DFT results

Q: What does r2SCAN+rVV10 give for Cd2GeO4 in Cmcm, no. 63?
A: The theoretical density is 6.50 g/cm³ and the E_coh per atom is 4.17 eV per atom.
Experiment gives Cd2GeO4 (olivine, Pnma) a density of 6.4 g/cm³ (direct density measurement).

Q: What does r2SCAN+rVV10 give for ordered HgIn0.75Ga1.25S4 in I-4, no. 82?
A: The calculated band gap E_g is 1.83 eV.

Task: estimate the HSE06 hybrid DFT result for LiYTe2 in R-3m, no. 166.
Answer: calculated band gap E_g 1.59 eV

Task: estimate the r2SCAN meta-GGA result for CaLaGaGeN4 in I-4, no. 82 (no spin).
Answer: theoretical density 5.63 g/cm³ and E_coh per atom 4.87 eV per atom